DFT results

We ran r2SCAN+rVV10 on Ga₄Se₃S in P2₁/m and found that its V/N is 23.9 Å³ per atom.

When CuMg2GaS4 in I-42m is calculated with hybrid DFT (HSE06), the V/N is 20.8 Å³ per atom.

We ran r2SCAN+rVV10 on Zr2CuSb3 in P-4m2 (wavelength: 830, thickness: 10) and found that its lowest plasma energy ħω_p over all polarisations is 1.84 eV, its ω_p,mid/ω_p,max (principal values) is 1, its reflectance at 830 nm is 50 %, its −Re(ε)/Im(ε) at a wavelength of 830 nm is 0.00, its lightness L* is 71 and its CIELAB a* is 2.

When Sc4SiTe3 in P2/c is calculated with r2SCAN+rVV10, the width of the photon-energy interval showing hyperbolic behaviour is 0.00 eV, the chroma C* is 5, the lightness L* is 67, the CIELAB a* is -1, the b* color value (+ yellow, − blue) is 5 and the lowest plasma energy ħω_p over all polarisations is 2.30 eV.

When MgZn₂(AsO₄)₂ in P2₁/c is calculated with DFT (r2SCAN), the incompressibility is 75 GPa.

We ran DFT (r2SCAN) on MgZr₂N₃ in Immm and found that its formation energy from the elements is -1.73 eV/atom.

We ran DFT-PBEsol on Co4ZnGa11 in P2/m and found that its net magnetic moment μ is 0.00 Bohr magnetons per atom.

We ran r2SCAN+U on HoVO3 in Pnma and found that its lowest optic-mode frequency ω_opt,min is 77 cm^-1.

We ran r2SCAN+U on double perovskite Ba₂NiMoO₆ in Fm-3m and found that its net magnetic moment μ is 0.00 Bohr magnetons per atom.

When Fe4Ni5Zn in Pmmm is calculated with DFT (r2SCAN) (remark: the magnetic order is undecided), the net magnetic moment μ is 1.45 Bohr magnetons per atom.

As measured, MgSnO3 (phase not stated) has a thermal conductivity of 0.0761 W/(cm K) (317.3 K, bulk density 5.18 g/cm3, water absorption 0.26%). When MgSnO3 in R3c is calculated with Slack's formula on r2SCAN's elastic constants, the κ_L (Slack, 300 K) is 18.8 W/mK.

We ran HSE06+D3 on Bi₃InSe₆ in R3m and found that its calculated minimum direct band gap is 0.77 eV, its calculated density is 7.63 g cm⁻³ and its ΔE vs. competing phases is 2 meV atom⁻¹.

When In₃PTe₃ in Pmn2₁ is calculated with DFT (r2SCAN), the calculated energy band gap is 0.20 eV.

We ran DFT (r2SCAN) on a (010) slab of HfSe₅ in Cmcm and found that its surface formation energy is 0.04 J m-2.

We ran DFT (r2SCAN) on Hf₂TiN₃ in I4/mmm and found that its incompressibility is 276 GPa.

We ran r2SCAN+rVV10 with independent particles and HSE06's gap, at long wavelengths on SiTeS in C2/m and found that its zero-frequency birefringence at the independent-particle level is 0.469 and its long-wavelength refractive index (IPA) is 2.43.